| compound | system | functional | remark | result |
|---|---|---|---|---|
| Zn substituting for Al at the Σ5 (310)[001] symmetric tilt grain boundary in CsCl-type NiAl | one solute atom per 0.78 nm² | r²SCAN | not checked against measurements; the host has moments that may be an artifact | Δ(2γ_int) per solute atom in the Rice-Wang model, solute in the as-cleaved position (negative = embrittling) 0.19 eV; Δ(2γ_int), solute left at its as-cleaved site 0.04 J/m^2; E_seg^FS (substitutional in bulk NiAl → as-cleaved surface site, negative = bound) -0.14 eV |
| O dopant at the fcc-Cu Σ17[001](410) STGB | areal solute density 1/0.79 nm⁻² | r²SCAN | only its sign was checked against measurements | free-surface minus interface segregation energy per solute atom (Rice-Wang, negative = embrittling), with the most stable site on either fracture surface -0.91 eV; change in work of separation per unit area (solute at its most stable site on either fracture surface) -0.18 J/m^2 |
| B solute at the (101̄3)[12̄10] symmetrical tilt grain boundary in hcp Ru | areal solute density 1/0.67 nm⁻² | GGA-PBEsol | only its sign in r2SCAN was checked against measurements | free-surface minus interface segregation energy per solute atom (Rice-Wang, negative = embrittling), with the most stable site on either fracture surface 0.16 eV |
| interstitial H at the metastable form of the coincidence interface of C54 TiSi2(001) with N-terminated TiN(111) | one solute per 1.38 nm² of interface, 7:19 surface-cell match, rotation angle 4.2°, TiN under -3.1% and -3.6% in-plane strain, a shortest, c longest | RPBE | the same calculation in r2SCAN missed its lab check; an idealized interface, with no sites tried inside the TiN; the clean interface may be only metastable; the fracture surfaces are metastable; the host has moments that may be an artifact; the conductor would break within itself first | free-surface minus interface segregation energy per solute atom (Rice-Wang, negative = embrittling), with the solute on the TiN fracture surface -1.32 eV |
| Mo at the coincidence interface between Ru(0001) and β-Si₃N₄(0001) | area per solute 1.58 nm², supercell with 25:3 surface cells, rotation angle 30°, in-plane strains in Si₃N₄ of 2.6% and 2.6% | RPBE | the same calculation in r2SCAN missed its lab check; an idealized interface, with no sites tried inside the Si3N4; includes a transfer of charge that parted faces wouldn't have | free-surface minus interface segregation energy per solute atom (Rice-Wang, negative = embrittling), with the solute on the Si₃N₄ fracture surface 2.65 eV |
| Cu at the Σ17 (530)[001] symmetric tilt grain boundary in bcc Mo | one solute atom per 0.87 nm² | RPBE | only its sign in r2SCAN was checked against measurements | free-surface minus interface segregation energy per solute atom (Rice-Wang, negative = embrittling), with the most stable site on either fracture surface -0.85 eV |
| RhAl (CsCl prototype), Σ3 (111)[11̄0] symmetric tilt GB, B interstitial | areal solute density 1/0.61 nm⁻² | GGA-PBEsol | not checked against measurements; the fracture surfaces are metastable | free-surface minus interface segregation energy per solute atom (Rice-Wang, negative = embrittling), with the most stable site on either fracture surface -1.00 eV |
| C at the coincidence interface of Ru(0001) with Ti(0001) | one solute atom per 1.01 nm², matched at 16:13 surface cells, rotated by 13.9°, Ti strained by 2.2% and 2.2% | r²SCAN | this method missed its lab check; an idealized interface, with no sites tried inside the Ti; a lower, rearranged form isn't counted; the conductor would break within itself first | Rice-Wang change in cleavage work per impurity atom (negative when embrittling), impurity left on the Ti side of the cleaved interface -0.32 eV; segregation-induced change in ideal work of fracture per unit area, solute ending up on the Ti fracture surface -0.05 J/m^2 |
| Sb_Si substitutional defect at the (110) twin boundary in MnP-type NiSi | areal solute density 1/0.68 nm⁻² | RPBE | not checked against measurements; the fracture surfaces are metastable | free-surface minus interface segregation energy per solute atom (Rice-Wang, negative = embrittling), with the most stable site on either fracture surface -1.92 eV |
| Al-site P at the coincidence interface of Al₃Sc(111) on O-terminated α-quartz SiO₂(0001) | area per solute 0.87 nm², supercell with 3:4 surface cells, rotation angle 30°, in-plane strains in SiO₂ of 1.7% and 1.7% | GGA-PBEsol | the same calculation in r2SCAN missed its lab check; an idealized interface, with no sites tried inside the SiO2; the partner has distorted; a lower structure may exist; the conductor would break within itself first; the fracture surfaces are metastable; the bare oxygen-rich face may have a lower form | free-surface minus interface segregation energy per solute atom (Rice-Wang, negative = embrittling), with the solute on the Al₃Sc fracture surface 0.25 eV |
| N at the coincidence boundary between W (001) and TiN (001) | area per solute 0.80 nm², supercell with 8:9 surface cells, rotation angle 45°, in-plane strains in TiN of -0.2% and -0.2% | RPBE | the same calculation in r2SCAN missed its lab check; an idealized interface, with no sites tried inside the TiN | free-surface minus interface segregation energy per solute atom (Rice-Wang, negative = embrittling), with the solute on the TiN fracture surface 2.74 eV |
| Sc-site Cu at the commensurate Al₃Sc(111)/TiN(111) heterointerface, Ti-terminated on the TiN side | area per solute 0.87 nm², supercell with 1:4 surface cells, rotation angle 0°, in-plane strains in TiN of -3.4% and -3.4% | RPBE | the same calculation in r2SCAN missed its lab check; an idealized interface, with no sites tried inside the TiN; the conductor would break within itself first | free-surface minus interface segregation energy per solute atom (Rice-Wang, negative = embrittling), with the solute on the Al₃Sc fracture surface 0.69 eV |